Simulation summary

Calculations on Ru4CoNi3 (Imm2) (at 20 GPa) with PBEsol+DMFT yield a calculated electronic band gap of 0.0 eV.

Calculations on Ca$_{3}$O$_{6}$S (R-3) with DFT (PBEsol) yield an average electron effective mass of 0.93 m_e.

Calculations on carbon ditelluride (CTe$_{2}$) (Pbcn) with DD-r2SCANH yield a calculated min. direct gap of 2.004 eV.

With DFT (r2SCAN), we obtain for AgCrCuO$_{4}$ (I-4) (remark: doubtful) a harmonic average of the effective mass of holes over crystal directions of 1.205 m_e.